HfNb3CN2 (Imm2), (100) surface, 11.0 Å film / N12 (remark: doubtful: it includes the strain energy of another functional's geometry) / surface energy γ 1.97 J/m²
MgLaNi<sub>4</sub> (F-43m), neutral La vacancy, 24-atom cell / r²SCAN / mean outward NN displacement Δr around the defect -0.186 Å / maximum host-atom displacement 0.825 Å